Calculated properties

| formula | system | functional | remark | base-10 logarithm of the oxidized-Ru-to-SiO2 uptake rate ratio at 250 °C |
|---|---|---|---|---|
| disordered RuO2 layer on Ru(0001), with 3.8 OH per nm² (a model of ruthenium's native oxide) versus amorphous SiO2 with 4.1 OH per nm² | initial uptake of MoCl5 with no inhibitor, precursor supplied at 10 Pa | transition-state theory on rev-vdW-DF2//r²SCAN+rVV10 (no better than guessing on published processes) | this method missed its lab check on sticking probabilities; first steps on ideal surfaces, not a film's selectivity; one patch of a glass that a learned potential made; the slab has a lower form; this approach missed its lab check on selectivity; uptake on SiO2 may be too low; uptake on oxidised Ru may be too high | 2.0 |